DFT results

At the hybrid DFT (HSE06) level, a Nb–vacancy defect pair (Nb_Hf–V_O) in monoclinic HfO2 [No. 14] (3-fold Hf-coordinated O site, mean distance 2.08 Å, total magnetic moment 1 μB for q = +2 and 0 μB for q = +1) shows a transition level above valence band (+2/+1) of 3.53 eV and a transition level below conduction band (+2/+1) of 2.19 eV. At the hybrid DFT (HSE06) level, interstitial Ru in alpha-AlF3 [R-3c] (remark: a lower state may be missing; less sure for a partly filled d or f shell; the host's gap may be too narrow; this method missed its lab check) shows a transition level above valence band (+2/+1) of 4.67 eV, a transition level below conduction band (+2/+1) of 5.86 eV, a transition level above valence band (+1/0) of 8.04 eV, a transition level below conduction band (+1/0) of 2.50 eV, a transition level above valence band (0/-1) of 8.48 eV and a transition level below conduction band (0/-1) of 2.06 eV. At the DD-r²SCAN level, S on Si's site in 4H-SiC [P63mc] (on the quasi-cubic site of Si, net spin 1 μB at charge -1 and 0 μB at charge -2) shows a transition level above valence band (-1/-2) of 3.23 eV and a transition level below conduction band (-1/-2) of 0.27 eV. According to r²SCAN with HSE06 band edges, Re at the Ga position in GaN (remark: spin-orbit coupling matters here, and is left out; less sure for a partly filled d or f shell; the host's gap may be too narrow) has a transition level above valence band (+2/+1) of 2.11 eV, a transition level below conduction band (+2/+1) of 1.10 eV, a transition level above valence band (+1/0) of 2.88 eV and a transition level below conduction band (+1/0) of 0.33 eV. At the DD-RSH-CAM level, interstitial W in baddeleyite (ZrO2) (remark: a lower state may be missing; spin-orbit coupling matters here, and is left out; less sure for a partly filled d or f shell; this method missed its lab check) shows a transition level above valence band (+1/0) of 5.02 eV and a transition level below conduction band (+1/0) of 1.27 eV. According to hybrid DFT (HSE06), an adsorbed Pt atom on an isolated single layer of 2D arsenic in the buckled honeycomb phase (remark: the same atoms are lower as another defect; such values missed their lab check) has a transition level above valence band (0/-1) of 1.85 eV, a transition level below conduction band (0/-1) of 0.43 eV and a transition level relative to the vacuum level (0/-1) of -4.01 eV. According to HISS, P on O's site in α-Al2O3 [R-3c] (net spin 0 μB at charge +5 and 1 μB at charge +4) (remark: it has rearranged away from the named sites; an unsure charge correction; this method missed its lab check) has a transition level above valence band (+5/+4) of 2.74 eV and a transition level below conduction band (+5/+4) of 6.70 eV. According to hybrid DFT (HSE06), I at the S position in 2H-WS2 (remark: this method missed its lab check) has a transition level above valence band (+1/0) of 1.16 eV and a transition level below conduction band (+1/0) of 0.43 eV. According to DD-RSH-CAM, W at the Ti position in anatase TiO2 [No. 141] (remark: spin-orbit coupling matters here, and is left out; less sure for a partly filled d or f shell) has a transition level above valence band (+2/+1) of 4.07 eV and a transition level below conduction band (+2/+1) of 0.59 eV. According to HISS, interstitial Au in β-Si3N4 (M_tot = 0 μ_B at q = +1, M_tot = 1 μ_B at q = 0) (remark: this method missed its lab check) has a transition level above valence band (+1/0) of 3.94 eV and a transition level below conduction band (+1/0) of 2.68 eV. According to hybrid DFT (HSE06), interstitial Fe in α-quartz SiO2 (spin state with total moment 3 μB for defect charge +1 and 4 μB for defect charge 0, metastable form of the defect at charge 0) has a transition level above valence band (+1/0) of 6.68 eV and a transition level below conduction band (+1/0) of 1.14 eV. According to DD-RSH-CAM, Ru at the Sr position in cubic SrTiO3 [No. 221] (remark: less sure for a partly filled d or f shell) has a transition level above valence band (+4/+3) of 0.72 eV, a transition level below conduction band (+4/+3) of 3.55 eV, a transition level above valence band (+3/+2) of 1.20 eV, a transition level below conduction band (+3/+2) of 3.07 eV, a transition level above valence band (+2/+1) of 2.19 eV and a transition level below conduction band (+2/+1) of 2.08 eV.